Computed values

Q: What does PBE (216 sites) give for the negative NV centre in a diamond crystal under (+2, +0.6, 0) percent strain?
A: The zero-field splitting D is 2102 MHz and the dipolar coupling b of ¹³C at C1 is 26.4 MHz.

Task: estimate the r2SCAN+rVV10 result for SnAuLa (P63mc).
Answer: volume 25.9 Å³/atom

Q: What does optB86b-vdW give for indium antimonate (P-421m)?
A: The net moment is 0.00 μB/atom.

Q: What does r2SCAN+rVV10 give for gallium monochloride (C2/m)?
A: The density-of-states mass of the electrons is 0.61 mₑ, the electron mass in the lightest direction is 0.37 mₑ, the electron mass in the heaviest direction is 1.04 mₑ, the electrons' distance to the next band at their edge is 0.84 eV, the density-of-states mass of the holes is 1.21 mₑ and the hole mass in the lightest direction is 0.06 mₑ.